{"compound": "rhombohedral Ba1 Ca2 Cd1 In1 Zn2", "space_group": "R3m", "method": "PET-OMAD-S (machine-learned potential)", "bulk modulus K [GPa]": 30}
{"compound": "triclinic Cr1 F6 Pt1", "space_group": "P-1", "system": "FM", "method": "r2SCAN", "net magnetic moment μ [Bohr magnetons per atom]": 0.25}
{"compound": "orthorhombic Hg1 O8 Si1 Zn5", "space_group": "Immm", "method": "r2SCAN", "enthalpy of formation [eV/atom]": -1.58}
{"compound": "trigonal F9 Mn1 Ti2", "space_group": "P-3m1", "method": "PBEsol", "net magnetic moment μ [Bohr magnetons per atom]": 0.50}
{"compound": "NpAs2", "space_group": "Cmce", "observed": "NpAs2 (ZrSiS type, P4/nmm): ordered moment 1.45 μB (for Np)", "method": "LDA", "mean density of states in a window of roughly ±0.4 eV centred on EF [states/eV per atom]": 2.035, "spin polarization near the Fermi level [%]": 81.80, "maximum spin magnetic moment on a single atom [μ_B]": 3.422}
{"compound": "Fe3Ni5", "space_group": "R-3m", "method": "PBEsol", "polycrystalline shear wave velocity [km s⁻¹]": 3.298, "ΘD (elastic) [K]": 498.2}
{"compound": "monoclinic Cu1 Ru1 Sr2 Zn6", "space_group": "C2/m", "method": "HSE06", "enthalpy of formation [eV/atom]": -0.16}
{"compound": "cubic Ti1 Zn7", "space_group": "Fm-3m", "method": "PET-OMAD-S (machine-learned potential)", "remark": "without LO-TO splitting", "maximum zone-center phonon frequency (no LO-TO splitting) [1/cm]": 261}
{"compound": "tetragonal Ba2 O9 Sn1 Zr3", "space_group": "P4/mmm", "system": "same cell size and shape as Pb2SnZr3O9", "method": "PBE0@PBE", "computed minimum direct band gap [eV]": 5.045}
{"compound": "monoclinic O", "space_group": "C2/m", "system": "at 4.5 GPa", "method": "r2SCAN", "computed minimum direct band gap [eV]": 1.062}
{"compound": "V2RhAuNi8", "space_group": "P-4m2", "method": "r2SCAN", "remark": "doubtful: it includes the strain energy of another functional's geometry", "enthalpy of formation [eV/atom]": -0.07}
{"compound": "monoclinic Ca3 In16 Mg1", "space_group": "Pm", "method": "rMS-RPBEl", "mean density of states in a window of roughly ±0.4 eV centred on EF [states/eV per atom]": 0.434}